With a model fitted to full electron-phonon transport (PBEsol, on bands fitted to HSE06's, with spin-orbit coupling), we obtain for BaZrN2 in P4/nmm (remark: not converged) a highest direction-averaged hole power factor (PF), modeled by a fit to full matrix elements of 4.5 μW/(cm K²).
With a model fitted to full electron-phonon transport (PBEsol, on bands fitted to HSE06's, with spin-orbit coupling), we obtain for cubic CdZn3Se4 in P-43m a highest direction-averaged hole power factor (PF), modeled by a fit to full matrix elements of 9.2 μW/(cm K²).
Calculations on tetragonal Cd3BeS4 in I-42m with a model fitted to full electron-phonon transport (PBEsol, on bands fitted to HSE06's, with spin-orbit coupling) yield a highest direction-averaged hole power factor (PF), modeled by a fit to full matrix elements of 8.2 μW/(cm K²).
With a model fitted to full electron-phonon transport (PBEsol, on bands fitted to HSE06's, with spin-orbit coupling), we obtain for tetragonal Cd2SiS4 in I-4 (carriers: both) a highest direction-averaged hole power factor (PF), modeled by a fit to full matrix elements of 6.0 μW/(cm K²).
Calculations on rhombohedral CdAlSbTe in R3m with a model fitted to full electron-phonon transport (PBEsol, on bands fitted to HSE06's, with spin-orbit coupling) (remark: not converged) yield a highest direction-averaged hole power factor (PF), modeled by a fit to full matrix elements of 10 μW/(cm K²).
Calculations on RbNaTa2O6 in P4/mmm with a model fitted to full electron-phonon transport (PBEsol, on bands fitted to HSE06's, with spin-orbit coupling) yield a highest direction-averaged hole power factor (PF), modeled by a fit to full matrix elements of 12 μW/(cm K²).